First-principles data

| crystal | space group | case | method | remark | result | expt. |
|---|---|---|---|---|---|---|
| α-AlF3 | R-3c, No. 167 | magnesium dopant on an aluminum site | HSE06 | a lower state may be missing; the carriers may be the host's own; a charge may not be stable; a further charge may be stable; not checked against measurements | max. stable charge state q 1 e | - |
| gas-phase dissociative electron attachment e⁻ + SeCl(OEt) → SeCl + OEt⁻ | - | - | ωB97M-V//ωB97X-D3(BJ) | not checked against measurements | thermochemical reaction threshold ΔE(0 K) 0.71 eV | - |
| diamond cubic Si | Fd-3m | Tc on Si's site, charge 0, spin 1/2, about D2d symmetry, nucleus: Si with 3 Si at 2.36 Å and 1 Tc at 2.37 Å, 2.37 Å from the atom with the most spin, mean of 4 alike | PBEsol on HSE06 geometries | another electronic state than HSE06's; not a gapped ground state in this method; the isotropic part lacks core polarization | isotropic hyperfine interaction with the ²⁹Si nucleus 0.19 MHz; ²⁹Si anisotropic HFCC A_aniso (A∥ = A_iso + 2A_aniso) 0.16 MHz | - |
| m-HfO2 | - | carbon dopant on an oxygen site paired with a lutetium dopant on a hafnium site, charge +2, at a 3-fold site of O, C1 symmetry, local vibrational mode: the highest of 2, mainly a stretch of O-C | HSE06 at r²SCAN's lattice | its lab check passed, but had no case like this | mode frequency (harmonic) 1126 1/cm | - |
| cubic SiC (3C, F-43m) with 3.7% of the silicon atoms replaced by phosphorus (1.8×10²¹ cm⁻³) | - | periodic dopants in the neutral charge state, lattice vectors of the r2SCAN-relaxed undoped host, spin-orbit effects omitted | HSE06 on r²SCAN geometries | not checked against measurements | free-electron density normalized to the dopant density (n/N_dop) 1; calculated undoped host band gap 2.224 eV | - |
| a-SiO2 with 4.1 surface OH sites per nm² | - | band of the antisymmetric C-H stretch of CH3 bonded to N (the 2nd highest in wavenumber of 3 such; one mode per cell) at the reacting site after the step O-H* + O-Hf(C5H5)(NMe2)2* → (O)2Hf(C5H5)(NMe2)* + HNMe2 (earlier: HfCp(NMe2)3 binds at O-H and loses NMe2 as HNMe2), 1.5 nm² supercell | PBEsol | such values missed their lab check in r2SCAN+rVV10; one small patch, and a learned potential made the glass; the product may have lower forms | harmonic normal-mode frequency 2984 1/cm | - |
| vacant O site in amorphous In–Ga oxide (In:Ga = 3:1) | - | 180-atom supercell, sample 5, E_F at the CBM, referenced to ½O2 | DD-PBE0 | a learned potential made the glass; not checked against measurements; corrected for the glass's own relaxation | ΔE_f of the most stable configuration among the sites, q = +2 1.55 eV | - |
| gaseous FeI(CO)4 | - | name: tetracarbonyliodoiron | ωB97M-V without VV10//ωB97X-D3(BJ) | - | dipole moment 3.15 D | - |
| bare W(110) | - | reaction Ru(tmm)(CO)3 → C7H5O3Ru* + H* (by C-H scission; Ru(tmm)(CO)3 = tricarbonyl(trimethylenemethane)ruthenium) at a full inhibitor layer of butanal (bound by butanal → C4H7O* + ½ H2; 4.0 per nm²), less one molecule per cell,, 1.48 nm² cell | optB88-vdW//r²SCAN+rVV10 | not checked against measurements; the inhibitors move aside, over an unknown barrier; the top may be a constrained point on the way into the layer | E_TS relative to the separated reactants 0.44 eV; shift of the transition-state energy by the inhibitor, inhibited less uninhibited surface, each at its best site 5.02 eV | - |
| TiSi2 | Fddd, No. 70 | randomly placed B atoms on Si sites, defect-to-lattice-site ratio 11.9:100, corresponding to 18% of the silicon positions | LDA on PBEsol geometries | - | N(E_F) 0.44 states/(eV atom) | - |
| Ni3Al | Pm-3m, No. 221 | - | r²SCAN+rVV10 on rescaled r²SCAN geometries | run without spin, though r2SCAN would give the crystal moments | formation enthalpy -0.41 eV/atom | formation enthalpy -153 kJ/mol, or -0.397 eV/atom (298 K, Knudsen effusion mass spectrometry) |
| non-crystalline In–Ga–Zn oxide with [In]:[Ga]:[Zn] = 1:1:2 | - | O atom (bonded to 2 Ga and 1 Zn at 1.82 to 2.03 Å), undefected host, quenched structure no. 5 | LAK on r²SCAN geometries | such values missed their lab check; a learned potential made the glass | oxygen-17 quadrupolar coupling C_Q 4.92 MHz | - |
| wurtzite-structure AlN containing 8.33 at.% magnesium and 8.33 at.% silicon relative to total cations | - | (0001) film, -3% biaxial strain, one Al40Mg4Si4N48 SQS, single-domain | LDA | not checked against measurements | elastic constant C11 435 GPa; elastic constant C12 184 GPa; elastic constant C13 117 GPa; elastic constant C33 438 GPa; elastic constant C44 96 GPa | - |
| cubic zinc-blende Ga0.75Sc0.25N with 2.08% of the cations substituted by Gd | - | unstressed, disorder represented by a single Ga35Sc12GdN48 quasirandom cell | PBEsol | not checked against measurements | total energy relative to the wurtzite structure 53.0 meV per formula unit | - |
| single Cu atom adsorbed on monolayer MoSe2 | - | unreacted adsorbed state | PBEsol | the same calculation in r2SCAN+rVV10 missed its lab check | adsorption energy relative to the isolated gas-phase atom (positive = exothermic) 1.63 eV | - |
| pseudomorphic Al on Mo(100) | - | - | r²SCAN+rVV10 | - | lattice misfit of the film to the substrate, relative to the film's own fcc (100) (positive = film under tensile strain) 11.4 %; biaxial misfit strain relative to bcc (100) at equal atomic volume (tensile positive) -0.7 % | - |
| CH3CCHCCH3(a) → CH3CCHCCH2(a) + H(a) on NiAl(110)-Al/Ni | - | - | rev-vdW-DF2 | this method missed its lab check | reaction barrier measured from the adsorbed reactant 0.48 eV | - |
| ZB GaAs | - | magnesium dopant on a gallium site, charge -1, atom: Ga with 4 As at 2.42 to 2.47 Å, 4.0 Å from the defect | r²SCAN ΔSCF | such values missed their lab check, which had only other elements; one k-point can split like atoms by about 0.3 eV | Ga 2p core-level shift relative to the perfect crystal -0.27 eV; initial-state component of the gallium 2p XPS chemical shift, referenced to the defect-free host -0.28 eV; screening contribution to the Ga 2p binding-energy shift with respect to the pristine crystal 0.01 eV | - |
| reaction Ru(chd)(CO)3* → Ru(CO)3* + chd* on Ru(10-15) | - | chd: 1,3-cyclohexadiene | r²SCAN+rVV10//rev-vdW-DF2 | this method puts whole depositions too far uphill | energy of reaction with all species adsorbed separately -1.75 eV | - |
| Mo | Im-3m | in compression along [110], other stresses relaxed | r2SCAN | - | strain perpendicular to both the compression axis and [001] at 0.8% axial shortening 0.4 %; strain perpendicular to both the compression axis and [001] at 2% axial shortening 0.9 %; strain perpendicular to both the compression axis and [001] at 4% axial shortening 1.8 %; strain perpendicular to both the compression axis and [001] at 6% axial shortening 2.7 %; strain perpendicular to both the compression axis and [001] at 8% axial shortening 3.7 %; strain perpendicular to both the compression axis and [001] at 10% axial shortening 4.5 % | - |
| single Pt atom adsorbed on a pseudomorphic Ag single layer on Pt(111) | - | - | r²SCAN+rVV10 | not checked against measurements; the slab's magnetism may be an artefact; the added element's arrangement is assumed | ΔE_hop, easy direction 0.084 eV | - |
| non-crystalline In–Ga–Zn oxide with [In]:[Ga]:[Zn] = 2:1:1 | - | O atom (bonded to 2 Ga and 1 Zn; 2.66 Å from the defect) at interstitial H (charge -1; as H on metal; nearest metals Zn at 1.7 Å, Zn at 1.8 Å, In at 2.1 Å, In at 3.1 Å and In at 3.3 Å) | r2SCAN | such values missed their lab check; a learned potential made the glass; usually not the lowest form at this charge | oxygen-17 quadrupolar coupling C_Q 5.35 MHz; η_Q 0.18 | - |
| gas-phase ion-pair formation e⁻ + MoCl3(OMe) → MoCl2(OMe)⁺ + Cl⁻ + e⁻ | - | - | ωB97M-V//ωB97X-D3(BJ) | not checked against measurements | thermochemical reaction threshold ΔE(0 K) 7.81 eV | - |
| the aqueous equilibrium [PtCl4(H2O)2] + Cl⁻ ⇌ [PtCl5(H2O)]⁻ + H2O | - | - | PBE0-D3(BJ)/SMD//B3LYP-D4 with 12 explicit outer waters | the same calculation in ωB97M-V/SMD missed its lab check; the method's mean absolute error on like measurements is 2.2 log units | log10 of the stability constant at 25 °C 1.9 | - |